DFT results

When MnCoNi2 (#12) is calculated with DFT-PBE, the density of states within about 0.2 eV of the Fermi level is 1.061 states/eV per atom, the mean Fermi velocity is 2.671 10⁵ m/s, the spin polarisation near the Fermi level is -29.58 % and the largest spin moment on one atom is 3.075 μB.
We ran DFT-PBEsol on titanium nitride and found that its density of states within about 0.2 eV of the Fermi level is 0.404 states/eV per atom, its mean Fermi velocity is 7.330 10⁵ m/s, its shear modulus (Hill average) is 200.5 GPa, its Young's modulus (Hill average) is 492.9 GPa, its elastic constant C11 is 646.2 GPa and its elastic constant C12 is 132.0 GPa. As measured, it has a shear modulus of 192 GPa (cubic), a Young's modulus of 350 GPa, a C11 of 625 GPa (cubic) and a C12 of 165 GPa (cubic).
We ran r2SCAN+rVV10 on MoSn2S6 (#12) (uniaxial [100] strain of +2%) and found that its density of states within about 0.2 eV of the Fermi level is 0.246 states/eV per atom, its spin polarisation near the Fermi level is 34.95 % and its largest spin moment on one atom is 1.345 μB.
We ran DFT-PBEsol on RuNiAl4 (#139) ((001) plane strained biaxially by -0.5%) and found that its density of states within about 0.2 eV of the Fermi level is 0.463 states/eV per atom, its energy relative to the unstrained cell is 0.699 meV/atom and its mean in-plane stress, positive in tension is -1.351 GPa.
We ran DFT (LDA) on MgZn3S4 (Pm-3m) (at 7.5 GPa) (remark: doubtful) and found that its density of states within about 0.2 eV of the Fermi level is 0.104 states/eV per atom.
We ran DFT-PBE on cobalt aluminide (#25) and found that its density of states within about 0.2 eV of the Fermi level is 0.739 states/eV per atom, its spin polarisation near the Fermi level is -40.71 % and its largest spin moment on one atom is 1.263 μB.
When ZrMoN2 (#123) is calculated with revPBE, the density of states within about 0.2 eV of the Fermi level is 0.630 states/eV per atom and the mean Fermi velocity is 5.220 10⁵ m/s.
When TaNb2ZrN4 (#160) is calculated with DFT (LDA), the density of states within about 0.2 eV of the Fermi level is 0.424 states/eV per atom.
We ran DFT-r2SCAN on NiRu (#123) and found that its density of states within about 0.2 eV of the Fermi level is 1.239 states/eV per atom and its mean Fermi velocity is 4.122 10⁵ m/s.
When Pb2ZnTe3 (I-4m2) (on the lattice of Cd2ZnTe3) is calculated with DFT-PBEsol (remark: doubtful), the density of states within about 0.2 eV of the Fermi level is 0.143 states/eV per atom.
We ran DFT-PBEsol on Ta3Ge4Si2 (C222) (+2% uniaxial strain along [001], other dimensions held) and found that its density of states within about 0.2 eV of the Fermi level is 0.408 states/eV per atom and its uniaxial stress, positive in tension is 8.208 GPa.
We ran optB88-vdW on TaMoS2Se2 (#187) and found that its density of states within about 0.2 eV of the Fermi level is 0.450 states/eV per atom.